Calculated properties

ordered Ga0.75Al0.25P in P-43m, cubic, Ru incorporated on the Ga sublattice (Ru_Ga), chemically ordered alloy by r2SCAN meta-GGA => shortest Ru–P separation, defect charge +1 2.28 Å, Ru displacement from the ideal lattice site, charge state +1 0.01 Å, shortest Ru–P separation, defect charge 0 2.29 Å, Ru displacement from the ideal lattice site, charge state 0 0.10 Å, shortest Ru–P separation, defect charge -2 2.32 Å, Ru displacement from the ideal lattice site, charge state -2 0.01 Å